First-principles data

compound & case & method & remark & result \\
\hline
a-InZnO (In:Zn = 5:1) & O atom (bonded to 2 In and 1 Zn at 1.89 to 2.12 Å), pristine structure from quench run 5 & r2SCAN with semicore states & such values missed their lab check; a learned potential made the glass & ¹⁷O quadrupole coupling C_Q (eQV_zz/h) 5.01 MHz \\
a P vacancy near the interface of Al2O3 on In-terminated InP(001) & 7.9 Å into the InP from interface 2, the lower cation-terminated (001) face of InP against Al2O3, at a site bonded to 4 In & hybrid DFT (HSE06) & one site in one model; this method missed its lab check & thermodynamic charge-state transition energy (+3/+1) from the valence band top of InP 0.32 eV; E_CBM(InP) − ε(+3/+1) 1.00 eV; ε(+3/+1) − E_VBM, a-Al2O3 1.56 eV; separation between the amorphous Al2O3 conduction-band edge and the +3/+1 trap level, EC − Et 3.88 eV; thermodynamic charge-state transition energy (+1/-1) from the valence band top of InP 1.03 eV; E_CBM(InP) − ε(+1/-1) 0.29 eV \\